crystal & symmetry & case & theory & valence band maximum below the vacuum level [eV] \\
\hline
Ag₃(NO₃)₂(N₃) & Cmc2₁ & (100) surface, outermost layer O, subsurface NO, from the bulk band edges & r²SCAN & 7.39 \\